DFT results

DFT (PBEsol) gives Co4Ni3Cu [P2/m] (on the lattice of Co4Ni3Ag) a net magnetic moment of 1.08 μB/atom.

DFT-LDA gives monoclinic Ba$_{2}$SrPbS$_{4}$ [P2/m] (lattice fixed to that of Ba$_{2}$SrCaS$_{4}$) (remark: doubtful) a hole mass (harmonic mean over directions) of 0.471 m_e.